DFT results

Q: What does harmonic transition-state theory on RPBE//rev-vdW-DF2 give for Ru(hfac)(CO)2* dissociation to Ru(CO)2* + hfac* on the (0001) facet of ruthenium (hfac: hexafluoroacetylacetonate) (remark: the saddle has no imaginary mode on a rigid slab; the barrier may be too low, as DFT didn't follow the whole path)?
A: The log10 of the forward rate constant in s⁻¹ (200 °C) is 7.4, the log10 of the forward rate constant in s⁻¹ (300 °C) is 8.4, the log10 of the forward rate constant in s⁻¹ (400 °C) is 9.1 and the log10 of the backward rate constant in s⁻¹ (300 °C, per site at unit coverages) is 9.6.

Q: What does harmonic transition-state theory on rev-vdW-DF2 give for cleavage of CH2CCH2* into CH2C* and CH2* on δ-Ni2Si(100) terminated by Ni (axis convention b < a < c) (remark: this method missed its lab check on barriers)?
A: The log10 of the forward rate constant in s⁻¹ (200 °C) is 2.2, the log10 of the forward rate constant in s⁻¹ (300 °C) is 4.0, the log10 of the forward rate constant in s⁻¹ (400 °C) is 5.2, the log10 of the backward rate constant in s⁻¹ (300 °C, per site at unit coverages) is 7.1 and the log10 of the reaction probability per collision from the gas (300 °C) is 0.0.

Q: What does harmonic transition-state theory on rev-vdW-DF2 give for the reaction Al(N(CH3)2)Cl2* → Al(N(CH3)2)Cl* + Cl* on Al-terminated Al3Ta(110) (remark: this method missed its lab check on barriers)?
A: The log10 of the forward rate constant in s⁻¹ (200 °C) is 8.0, the log10 of the forward rate constant in s⁻¹ (300 °C) is 8.9, the log10 of the forward rate constant in s⁻¹ (400 °C) is 9.5, the log10 of the backward rate constant in s⁻¹ (300 °C, per site at unit coverages) is 12.6 and the log10 of the reaction probability per collision from the gas (300 °C) is 0.0.

Task: estimate the harmonic transition-state theory on RPBE//rev-vdW-DF2 result for the reaction Mo(C6H6)* → Mo(cyclo[CCHCHCHCHCH])* + H* on Mo(111).
Answer: log10 of the forward rate constant in s⁻¹ (200 °C) 0.9, log10 of the forward rate constant in s⁻¹ (300 °C) 2.9, log10 of the forward rate constant in s⁻¹ (400 °C) 4.3 and log10 of the backward rate constant in s⁻¹ (300 °C, per site at unit coverages) 4.2